Simulation summary

According to Boltzmann equation in PET-OMat, on a structure that the potential relaxed and DFT didn't, tetragonal Mg₇NiO₈ in No. 123 (temperature: 300, grain: 20) has a fractional four-phonon scattering rate Γ4/Γ_tot of heat-carrying phonons at 300 K from the Boltzmann transport equation (BTE) using an ML interatomic potential of 7.3 %, a thermal-conductivity-weighted median phonon mean free path at 300 K from the BTE with a machine-learning interatomic potential of 34.1 nm, an a-axis lattice thermal conductivity at 300 K (BTE, machine-learned potential) of 24.29 W m-1 K-1, a κph,b (300 K, MLIP + BTE) of 24.29 W m-1 K-1, a κL,c(300 K) from MLIP + phonon BTE of 22.31 W m-1 K-1 and an orientationally averaged lattice thermal conductivity κ_lat with grain-boundary scattering (d = 20 nm, T = 300 K, ML potential, BTE) of 9.75 W m-1 K-1.
At the r2SCAN+rVV10 level, AgAuHg in I4mm shows an average volume per atom of 18 Å^3/atom.
At the phonons at Γ and the response to a field (r2SCAN+rVV10) level, monoclinic Bi₂Ga₃InNa₄Sb₁₄ in No. 6 (temperature: 600, bands: hse06, carriers: electrons, doping: 19) shows a static permittivity entered in the AMSET transport calculation of 19.6 and an effective polar phonon frequency in energy units of 13 meV.
According to r2SCAN, tetragonal Ge₄La₃N₁₁Ti₂ in No. 106 has a ρ_calc of 5.44 g/cc, a formation energy with respect to competing phases of 25 meV per atom and an energy of cohesion of 5.48 eV atom⁻¹.
According to r2SCAN, the rhombohedral OsRu₃Si₄(213̄1) surface in No. 146 (remark: may be polar) has a specific surface energy of 2.5 J/m².
According to r2SCAN+rVV10, triclinic CF₅NO in No. 1 has an average volume per atom of 13 Å^3/atom.
At the strained cells' stresses (r2SCAN) level, orthorhombic InNaSb₄ in No. 62 (temperature: 600, bands: hse06, carriers: electrons, doping: 19) shows a P-wave modulus (AMSET input) of 38 GPa.
At the r2SCAN level, Y5Si3 in P63/mcm shows a shear modulus of 57 GPa and a Young's modulus E of 136 GPa.